| Crystal | Symmetry | Case | Theory | Remark | Result | measured |
|---|---|---|---|---|---|---|
| C3NTa2W2 | Fmm2, no. 42 | - | PW91 | - | mean density of states in a window of roughly ±0.2 eV centred on EF 0.382 states/eV per atom | - |
| Pd2S2SeTe | - | sheet, biaxial in-plane strain ε = -1% | r2SCAN | doubtful | E_vac − E_CBM 3.93 eV | - |
| CNTiV | R3m, no. 160 | -2% uniaxial strain parallel to [1-100] | PBEsol | - | cell volume per atom 9.0 Å³/atom | - |
| Ba2NiWO6 | Fm-3m | - | PBE | - | highest spin magnetic moment among all atomic sites 1.646 μ_B | ordered moment = 2.3 μB (perovskite, for Ni, neutron diffraction) |